Calculated properties

hexagonal ScCd3 (P63/mmc, #194), r2SCAN-relaxed structure; LAK; ballistic conductance per area (across the (0001) plane) 0.533 ×10¹⁵ S/m²; ballistic conductance per area (across the (10-10) plane) 0.490 ×10¹⁵ S/m²; ballistic conductance per area (across the (11-20) plane) 0.499 ×10¹⁵ S/m²; ballistic conductance per area (across the (10-11) plane) 0.528 ×10¹⁵ S/m²
cubic Pd3In (Pm-3m, #221); hybrid DFT (HSE06) (remark: not checked against measurements); ballistic conductance per area (across the (001) plane) 0.664 ×10¹⁵ S/m²; ballistic conductance per area (across the (110) plane) 0.673 ×10¹⁵ S/m²; ballistic conductance per area (across the (111) plane) 0.667 ×10¹⁵ S/m²; ballistic conductance per area (mean over all planes) 0.664 ×10¹⁵ S/m²
cubic LuTl3 (Pm-3m, #221), r2SCAN-relaxed structure; DFT (r2SCAN); ballistic conductance per area (across the (001) plane) 0.690 ×10¹⁵ S/m²; ballistic conductance per area (across the (110) plane) 0.704 ×10¹⁵ S/m²; ballistic conductance per area (across the (111) plane) 0.687 ×10¹⁵ S/m²
Pd3Pb2As (Cmc21), r2SCAN structure, axes c < b < a; LAK; ballistic conductance per area (across the (111) plane) 0.320 ×10¹⁵ S/m²